Q: What does r2SCAN on r2SCAN+rVV10 geometries give for a surface O atom (bonded to H and 3 Hf; 1.6 Å below the adsorbate-free surface's top heavy atom) beside reacted NF3 (split into FNO (with O from the slab, with no bond to the surface) and 2 × F (on Hf)) on (1̄11) face of monoclinic-phase HfO₂ hydroxylated to 2.3 terminal and 2.3 bridging OH nm⁻² with 2.3 coadsorbed H₂O nm⁻² (coverage 0.76 × 10¹⁴ cm⁻²) (remark: other products may be lower)?
A: The Bader charge of O (ground state) is -1.37 e and the Bader charge of O (with the core hole, counting its charge) is -1.01 e.

Q: What does r2SCAN on r2SCAN+rVV10 geometries give for a surface O atom (bonded to 2 La, and to Si of the adsorbate; 0.1 Å above the adsorbate-free surface's top heavy atom) beside reacted SiHCl3 (split into Cl2HSi (on O) and Cl (on La)) on hydroxylated (0001) slab of hexagonal La₂O₃ (OH coverage: 10.0 nm⁻²) (coverage 0.83 × 10¹⁴ cm⁻²) (remark: one of several forms of this termination; the surface is metastable, as it has a lower form; other products may be lower; a little less sure, as it converged slowly)?
A: The Bader charge of O (with the core hole, counting its charge) is -0.89 e.